Calculated properties

Q: What does HSE06 give for Sr$_2$SnS$_3$ (C2/c)?
A: The theoretical band gap is 2.7 eV.